Computed values

crystal & system & functional & remark & result \\
\hline
α-cristobalite SiO2(101) with 4.9 single silanols per nm² & C atom (in a molecule with no bond to the surface; bonded to 3 H and C) of intact adsorbed BuPO3H2, coverage 0.61 per nm² & r²SCAN+rVV10 & - & bond length C-H 1.09 Å; bond length C-C 1.52 Å; height above the adsorbate-free surface's top heavy atom 3.8 Å \\
Si(111), with one OH on each top Si atom & C atom (in C3H9Si; bonded to 3 H and Si; one of 3 alike) of the adsorbed product of the step O-H* + SiMe3(NMe2) → O-SiMe3* + HNMe2, coverage 0.87 per nm² & r²SCAN+rVV10 & an idealized termination; the product may have lower forms & bond length C-H 1.09 Å; bond length C-Si 1.86 Å; height above the adsorbate-free surface's top heavy atom 2.2 Å \\
Ru(0001) with a quarter monolayer of atomic oxygen adsorbed at hcp hollows in a (2×2) arrangement & C atom (bonded to 3 H and Si; one of 3 alike) of intact adsorbed trimethyl(pyrrolidino)silane, adsorbed at a surface density of 0.99 × 10¹⁴ per cm² & r²SCAN+rVV10 & - & bond length C-H 1.09 Å; bond length C-Si 1.87 Å; height above the adsorbate-free surface's top heavy atom 4.7 Å \\
gaseous trifluoroacetylacetone (enol) (Htfac) & C atom (bonded to 3 H and C), isolated, in vacuum & r²SCAN+rVV10 & - & bond length C-H 1.09 Å; bond length C-C 1.48 Å \\
bare (111)-oriented iridium surface & C atom (in CH3; bonded to 3 H, and to Ir of the surface) of reacted AlHMe2 (split into CH3Al (on Ir), H (on Ir) and CH3 (on Ir)), adsorbed at a surface density of 0.98 × 10¹⁴ per cm² & r²SCAN+rVV10 & other products may be lower & bond length C-H 1.09 Å; bond length C-Ir (to the surface) 2.12 Å; height above the adsorbate-free surface's top heavy atom 2.2 Å \\
clean Si$_{0.5}$Ge$_{0.5}$(100)-p(2×2) with buckled dimers & C atom (in C4H12NSi; bonded to 3 H and N; one of 2 alike) of reacted SiMe2(NMe2)2 (split into C4H12NSi (on Ge and Si) and C2H6N (on Si)), adsorbed at a surface density of 0.82 × 10¹⁴ per cm² & r²SCAN+rVV10 & one random arrangement of the alloy; other products may be lower & bond length C-H 1.09 Å; bond length C-N 1.49 Å; height above the adsorbate-free surface's top heavy atom 0.9 Å \\
clean amorphous InGaZnO$_4$ surface & C atom (bonded to 3 H and C; one of 3 alike) of intact adsorbed dicobalt hexacarbonyl tert-butylacetylene, adsorbed at a surface density of 0.86 × 10¹⁴ per cm² & r²SCAN+rVV10 & one small patch, and a learned potential made the glass & bond length C-H 1.09 Å; bond length C-C 1.53 Å; height above the adsorbate-free surface's top heavy atom 4.2 Å \\
bare (110)-oriented tungsten surface & C atom (in C8H23N4Zr; bonded to 3 H and N; one of 7 alike) of reacted Zr(NMe2)4 (split into C8H23N4Zr (on W) and H (on W)), adsorbed at a surface density of 0.88 × 10¹⁴ per cm² & r²SCAN+rVV10 & other products may be lower & bond length C-H 1.10 Å; bond length C-N 1.47 Å; height above the adsorbate-free surface's top heavy atom 3.0 Å \\
β-Si$_3$N$_4$(0001) slab terminated by 6.0 NH$_2$ and 6.0 NH per square nanometer of surface & C atom (in C8H11O2Si; bonded to H and 2 C; one of 5 alike) of the adsorbed product of the step N-H* + SiPh(OMe)3 → N-SiPh(OMe)2* + MeOH, adsorbed at a surface density of 0.67 × 10¹⁴ per cm² & r²SCAN+rVV10 & the product may have lower forms & bond length C-H 1.08 Å; shortest bond length C-C 1.39 Å; longest bond length C-C 1.40 Å; height above the adsorbate-free surface's top heavy atom 2.9 Å \\
a-HfO$_2$ with OH coverage of 6.7 nm⁻² & C atom (bonded to H, N and C; one of 2 alike) of intact adsorbed pyridine, adsorbed at a surface density of 0.84 × 10¹⁴ per cm² & r²SCAN+rVV10 & one small patch, and a learned potential made the glass & bond length C-H 1.08 Å; bond length C-N 1.34 Å; bond length C-C 1.39 Å; height above the adsorbate-free surface's top heavy atom -1.2 Å \\
bare, unpassivated (0001) surface of the α polymorph of Al$_2$O$_3$ & C atom (bonded to H, 2 C and Mg; C-C 1.40 to 1.45 Å, C-Mg 2.50 Å) of intact adsorbed MgCp2, adsorbed at a surface density of 0.73 × 10¹⁴ per cm² & r²SCAN+rVV10 & partly dissociated, with a bond stretched by over 18% & bond length C-H 1.08 Å; height above the adsorbate-free surface's top heavy atom 2.9 Å \\
(111)-oriented CoSi$_2$ with a bare surface ending in the atomic planes Si, Co, Si & C atom (in C4H10AlO; bonded to H, O and 2 C) of reacted AlMe2(OiPr) (split into C4H10AlO (on Co and Si) and CH3 (on Si)), adsorbed at a surface density of 0.91 × 10¹⁴ per cm² & r²SCAN+rVV10 & other products may be lower & bond length C-H 1.09 Å; bond length C-O 1.49 Å; bond length C-C 1.51 Å; height above the adsorbate-free surface's top heavy atom 2.7 Å \\
bare (111)-oriented copper surface & C atom (bonded to 3 H, and to 3 Cu of the surface) of intact adsorbed CH3, adsorbed at a surface density of 1.14 × 10¹⁴ per cm² & r²SCAN+rVV10 & - & bond length C-H 1.10 Å; shortest bond length C-Cu (to the surface) 2.20 Å; longest bond length C-Cu (to the surface) 2.21 Å; height above the adsorbate-free surface's top heavy atom 1.7 Å \\
ZnO(0001) (wurtzite, hydroxylated, 5.6 bridging OH/nm²) & C atom (in C2H5S; bonded to 2 H, C and S) of the adsorbed product of the step OH* + EtSH → SEt* + H2O, adsorbed at a surface density of 0.92 × 10¹⁴ per cm² & r²SCAN+rVV10 & the slab has an unscreened polarization field; the product may have lower forms & bond length C-H 1.09 Å; bond length C-C 1.52 Å; bond length C-S 1.83 Å; height above the adsorbate-free surface's top heavy atom 1.8 Å \\
NiSi(010) (clean surface, Pnma indexing, b = shortest axis) & C atom (bonded to H and 2 C, and to Ni of the surface; one of 2 alike) of intact adsorbed CoCp(CO)2, adsorbed at a surface density of 0.89 × 10¹⁴ per cm² & r²SCAN+rVV10 & the thin slab distorts; the surface is metastable, as it has a lower form; partly dissociated, with a bond stretched by over 18%; a bond of the surface opens & bond length C-H 1.08 Å; shortest bond length C-C 1.38 Å; longest bond length C-C 1.50 Å; bond length C-Ni (to the surface) 2.31 Å; height above the adsorbate-free surface's top heavy atom 1.9 Å \\
bare (10$\bar{1}$0) face of GaN & C atom (in CH3; bonded to 3 H, and to Ga of the surface) of reacted SiMe3Cl (split into C2H6ClSi (on Ga and N) and CH3 (on Ga)), adsorbed at a surface density of 1.01 × 10¹⁴ per cm² & r²SCAN+rVV10 & other products may be lower & bond length C-H 1.09 Å; bond length C-Ga (to the surface) 1.98 Å; height above the adsorbate-free surface's top heavy atom 2.0 Å \\
bare (100) face of TiN & C atom (bonded to 2 H and 2 C) of intact adsorbed Si(nPr)Cl3, adsorbed at a surface density of 0.86 × 10¹⁴ per cm² & r²SCAN+rVV10 & at best metastable, as a reacted form is lower; a bond of the surface opens & bond length C-H 1.10 Å; shortest bond length C-C 1.52 Å; longest bond length C-C 1.53 Å; height above the adsorbate-free surface's top heavy atom 2.9 Å \\
4H-CSi & C$_{i}$-H$_{i}$ pair, 4H polytype, charge state 0, point group Cs & r²SCAN & - & bond length C-H (at the defect) 1.095 Å; net spin moment 1 μB \\